Computed values

We ran ωB97M-V/SMD//B3LYP-D4 on the wet-etch step in which HF in water breaks the Ga-As bond of the GaAs cluster model Ga(OH)2(H2O)-AsH2 (no further explicit waters, etchant at 1 mol/L, a path on which the metal first binds the new group) (remark: this method missed its lab check; the vibrations don't confirm a saddle; includes the metal's uptake of water; the metal may hold too few waters) and found that its electronic energy of the third transition state (Ga–As bond breaking) with respect to the separated reactants is -48.9 kJ/mol.